DFT results

When the recoil ejection of N from the surface of TiN(111), with a full layer of F in the places of the next N (kick along the outward normal to the N atom, which has 6 N-Ti bonds to the surface and lies 2.45 Å below the highest atom, 0.93 nm² cell at 0 K, one trajectory after a recoil of 17.59 eV) is calculated with r²SCAN molecular dynamics, the force on N at 37.02 fs (positive back toward the surface) is 1.88 eV/Å, the force on N at 48.81 fs (positive back toward the surface) is 0.91 eV/Å, the force on N at 60.76 fs (positive back toward the surface) is 0.53 eV/Å and the force on N at 77.08 fs (positive back toward the surface) is 0.20 eV/Å. When the recoil ejection of N from the surface of initially bare cubic TaN(100), then modified (N replaced by O: 5.2 per nm²) (kick along the outward normal to the N atom, which has 4 N-Ta bonds to the surface and lies 2.38 Å below the highest atom, 0.77 nm² cell at 0 K, one trajectory after a recoil of 11.41 eV) is calculated with r²SCAN molecular dynamics, the force on N at 54.76 fs (positive back toward the surface) is 0.28 eV/Å, the force on N at 70.9 fs (positive back toward the surface) is 0.14 eV/Å, the force on N at 85.61 fs (positive back toward the surface) is 0.03 eV/Å and the force on N at 102.33 fs (positive back toward the surface) is 0.04 eV/Å.